| Crystal | Case | Functional | Remark | Intensity-weighted band centre (harmonic) [cm⁻¹] |
|---|---|---|---|---|
| amorphous SiO<sub>2</sub> surface with 4.1 OH groups per nm² | band of the C-C stretch of CH3 bonded to C (mixed with the N-C stretch of CH3 bonded to N; the higher in wavenumber of 2 such; 2 modes per cell) at the reacting site before the step O-H* + (O)2Hf(NEtMe)2* → (O)3Hf(NEtMe)* + HNEtMe (earlier: Hf(NEtMe)4 binds at O-H and loses NEtMe as HNEtMe, then the grafted group loses NEtMe as HNEtMe to another O-H), 1.5 nm² cell | DFT (PBEsol) | such values missed their lab check in r2SCAN+rVV10; one small patch, and a learned potential made the glass | 1048 |